Simulation summary

When Mn4Sc4SiGe3 [No. 6] is calculated with DFT (PBEsol) (remark: not the ground state), the mean atomic volume is 15.6 Å^3/atom. When a neutral Sn self-interstitial (Sn_{i}) in SnV2O6 [No. 162] (cell size N_atoms = 27) is calculated with DFT (r2SCAN), the electronic density of states near the Fermi level (within about 0.4 eV) is 0.253 states/eV per atom, the spin polarisation in the vicinity of the Fermi level is 89.52 %, the net spin magnetization integrated over the cell is 9.999 Bohr magnetons and the largest local magnetic moment (spin contribution) is 1.300 Bohr magnetons. When a (10-10)-oriented slab of In2PdLa3Mg3 (roughly 13 angstroms thick, using the ordered phase's crystallographic axes, outermost indium atoms replaced by aluminum) is calculated with DFT (r2SCAN), the E_vac − EF is 2.92 eV. We ran hybrid DFT (HSE06) on Mg on the In site (Mg_{In}) (6-fold site) in Ga2In2S3Te [No. 6] (on 1 of 8 sublattice sites) and found that its calculated largest gap near EF is 1.205 eV and its calculated E_LUMO − E_HOMO is 0.000 eV.